CHGNet 0.3.0+D3(BJ) (machine-learned potential) predicts that Rb4HClBr2 (space group No. 10) (uniaxial ε_[001] = -3%, ε⊥ = 0) has an E_strain of 2.391 meV atom⁻¹ and a uniaxial stress (tension positive) of -0.687 GPa.

PET-OMat-S (machine-learned potential) gives InAl2N3 (space group P3m1) (-2% uniaxial strain along [0001]) an E_strain of 5.331 meV atom⁻¹ and a uniaxial stress (tension positive) of -6.848 GPa.

MACE-MPA-0 (machine-learned potential) gives Ga5AlP4Sb2 (space group Pmm2) (+1.5% biaxial strain in the (001) plane, other dimensions held) an E_strain of 4.833 meV atom⁻¹ and an average in-plane stress (σxx + σyy)/2 (tensile > 0) of 2.130 GPa.

DFT-PBEsol predicts that GaAl2P2As (space group No. 156) (+2.25% (0001) biaxial strain) has an E_strain of 11.16 meV atom⁻¹ and an average in-plane stress (σxx + σyy)/2 (tensile > 0) of 3.725 GPa.

DFT (LDA) gives SnS2 (space group Fd-3m) (-2.4% uniaxial strain along [001]) an E_strain of 2.168 meV atom⁻¹ and a uniaxial stress (tension positive) of -1.265 GPa.

PET-OMat-S (machine-learned potential) gives AgTlTe (space group No. 62) (+1.6% (001) biaxial strain) an E_strain of 1.362 meV atom⁻¹ and an average in-plane stress (σxx + σyy)/2 (tensile > 0) of 0.464 GPa.

DFT-r2SCAN predicts that lithium metastannate (space group No. 65) (+1.2% [100] uniaxial strain) has an E_strain of 1.154 meV atom⁻¹ and a uniaxial stress (tension positive) of 2.927 GPa.

r²SCAN+D3(BJ) gives AcHgO6I (space group No. 149) (+3% (0001) biaxial strain) an E_strain of 18.22 meV atom⁻¹ and an average in-plane stress (σxx + σyy)/2 (tensile > 0) of 6.215 GPa.

DFT-PBEsol gives LiCuInAlTe4 (space group I-4) (+2% uniaxial strain along [110]) an E_strain of 1.708 meV atom⁻¹ and a uniaxial stress (tension positive) of 0.924 GPa.

MACE-MPA-0 (machine-learned potential) gives zirconium orthogermanate (space group No. 65) (-2.25% (010) biaxial strain) an E_strain of 22.03 meV atom⁻¹ and an average in-plane stress (σxx + σyy)/2 (tensile > 0) of -14.27 GPa.

Tersoff (force field) predicts that beryllium monoxide (space group No. 136) (-2% (110) biaxial strain) has an E_strain of 9.848 meV atom⁻¹ and an average in-plane stress (σxx + σyy)/2 (tensile > 0) of -9.346 GPa.

r²SCAN+D3(BJ) gives AgHg2InSe4 (space group I-42m) (-3% biaxial strain in the (001) plane) an E_strain of 5.913 meV atom⁻¹ and an average in-plane stress (σxx + σyy)/2 (tensile > 0) of -1.143 GPa.

DFT-r2SCAN predicts that Be4Se3O (space group No. 215) (-2% [110] uniaxial strain) has an E_strain of 3.281 meV atom⁻¹ and a uniaxial stress (tension positive) of -3.793 GPa.

PET-MAD-S 1.6 (machine-learned potential) predicts that ScCuSi (space group No. 194) (+1.6% biaxial (0001) strain at constant perpendicular cell length) has an E_strain of 7.467 meV atom⁻¹ and an average in-plane stress (σxx + σyy)/2 (tensile > 0) of 4.570 GPa.

rigid-ion Morse (force field) gives zinc aluminate spinel (space group No. 227) (-2.25% [110] uniaxial strain) an E_strain of 3.772 meV atom⁻¹ and a uniaxial stress (tension positive) of -5.841 GPa.

r²SCAN+D3(BJ)-ATM predicts that 8H-SiC (space group P63mc) (+3% uniaxial strain along [1-100]) has an E_strain of 13.95 meV atom⁻¹ and a uniaxial stress (tension positive) of 14.38 GPa.